Computed values

linear response in r2SCAN run on B4LiNb [P6/mmm, hexagonal], spin-orbit: if heavy finished: electron-phonon coupling constant λ = 0.15